Calculated properties

| crystal | space group | case | functional | remark | result |
|---|---|---|---|---|---|
| monoclinic HfO2 | P21/c | molybdenum incorporated on the hafnium sublattice (Mo_Hf), spin-polarized, total moment 1 μB at charge state +1 and 2 μB at charge state 0 | HSE06 + one-dimensional multiphonon theory | the host also self-traps holes; from an extrapolated curve; such values missed their lab check badly, and real capture can be far faster | direct multiphonon capture cross-section at 300 K (hole capture at charge 0) 1.1e-21 cm²; direct multiphonon capture cross-section at 150 K (hole capture at charge 0) 2.6e-22 cm²; direct multiphonon capture cross-section at 450 K (hole capture at charge 0) 7.7e-21 cm²; direct multiphonon capture coefficient at 300 K (hole capture at charge 0) 7.3e-15 cm³/s; activation energy of the capture cross-section near 300 K (hole capture at charge 0) 0.10 eV |
| cubic RhAl | Pm-3m | silicon incorporated on the aluminum sublattice (Si_Al) | RPBE + defect scattering theory | not checked against measurements | residual resistivity in the dilute limit 1.53 μΩ cm per at.% |
| gas-phase dissociative electron attachment e⁻ + Rh(EtCp)(CO) → Rh(CO)⁻ + EtCp | - | - | B2GP-PLYP-D3(BJ)//ωB97X-D3(BJ) | not checked against measurements; a ground state's spin is unsure | thermochemical threshold energy at 0 K 1.68 eV |
| Al in place of Hf at the 180° domain wall on (110) in polar orthorhombic (Pca21) HfO2 | - | with the tetragonal pattern reversed and the polar layers in register, charge -1, defect at (0, 0, 0) of the non-polar parent's cell, one defect per 73 Å² of wall, wall moving with oxygen crossing the cation plane | LDA on r2SCAN+rVV10 geometries | not checked against measurements; depends on the cell's width | barrier for the same area of wall without the defect 0.271 eV |
| wz-AlN:In,Gd with 16.7% In and 16.7% Gd as percentages of all cation sites | - | zero pressure, one Al32In8Gd8N48 SQS | r2SCAN+rVV10 | - | static permittivity perpendicular to c (at fixed strain) 9.97; static permittivity along c (at fixed strain) 11.81 |
| non-crystalline In–Ga–Zn oxide with [In]:[Ga]:[Zn] = 1:1:2 | - | O atom (bonded to 1 In, 1 Ga and 1 Zn; 3.31 Å from the defect) at interstitial H (charge +1; as a hydroxyl; nearest metals Zn at 2.3 Å, In at 2.6 Å, In at 2.8 Å, Ga at 2.8 Å and Zn at 3.3 Å) | LAK on r2SCAN geometries | such values missed their lab check; a learned potential made the glass | quadrupole coupling C_Q of ¹⁷O 3.60 MHz |
| gas-phase dissociative ionization e⁻ + Ru(C2Me2)(CO)3 → Ru(CO)3 + MeC≡CMe⁺ + 2 e⁻ | - | C2Me2: 2-butyne | PBE0-D3(BJ)//ωB97X-D3(BJ) | not checked against measurements | thermochemical threshold energy at 0 K 11.12 eV |
| magnesium-doped HfO2 in the polar Pca2_1 phase, Mg on 6.25% of cation sites with compensating V_O on 3.12% of O sites | - | zero stress, single Hf30Mg2O62 SQS, homogeneous polarization switching via Pbcm, O ions crossing the cation planes | LDA | the same calculation in r2SCAN+rVV10 missed its lab check; real films switch at far lower fields | intrinsic coercive field from the path's steepest slope (forward) 23.1 MV/cm; intrinsic coercive field from the path's steepest slope (backward) 17.4 MV/cm |